First-principles data

AgCs2PS4 (P-1, no. 2) by r2SCAN+rVV10 -> net moment 0.0 μB per atom
H6K3Nb (P21/c, no. 14) by DFT-r2SCAN -> spin polarisation of a current along its best direction 0.0 %, largest altermagnetic splitting 0.00 eV, mean altermagnetic splitting 0.000 eV, lead of the best altermagnetic order over the best other -1.1 meV per magnetic atom
Hf2PTe2 (R-3m, no. 166) by HSE06+D3 -> density 9.32 g/cm³, energy above competing phases -15 meV/atom
LaLu3O6 (P63/m, no. 176) by r2SCANh -> energy of formation -3.8 eV per atom
IrNaSi3 (I4mm, no. 107) by DFT-r2SCAN -> volume 17 Å³ per atom
CCaO3 (P21/m, no. 11) by DFT-r2SCAN -> calculated band gap 5.0 eV
Ag2NbRbS4 (P-1, no. 2) by r2SCAN+rVV10 -> net moment 0.0 μB per atom
K3CoFeO5 (P1) by r2SCAN+U -> volume 18 Å³ per atom
CdEuPd (Pnma, no. 62) by DFT-PBE -> net moment 2.3 μB per atom
scheelite-type BaWO4 (I41/a) by DFT-r2SCAN -> electronic permittivity by r2SCAN 3.23
CrF6KTi (P4mm, no. 99) by r2SCAN+U -> largest atomic moment 3.15 μB, magnetisation 0.00 T, lead of parallel spins over the best other order -12 meV per magnetic atom
AuLaO6Se (C2/m, no. 12) by r2SCAN+rVV10 -> volume 16 Å³ per atom
In2SnTe4 (I422, no. 97) by r2SCAN+rVV10 -> volume 33 Å³ per atom
OsBe3 (Fm-3m) by DFT-r2SCAN -> calculated band gap 0.0 eV
At6K2Ti (P4/mnc, no. 128) by r2SCAN+rVV10 -> net moment 0.0 μB per atom
Co2Cs3Fe2O8 (P-4, no. 81) by r2SCAN+rVV10 -> largest atomic moment 3.28 μB, magnetisation 0.04 T, lead of parallel spins over the best other order -632 meV per magnetic atom